Computed values

r2SCAN-L run on InB3P3As [Cm], +1% biaxial strain in the (001) plane finished: computed smallest direct gap = 0.438 eV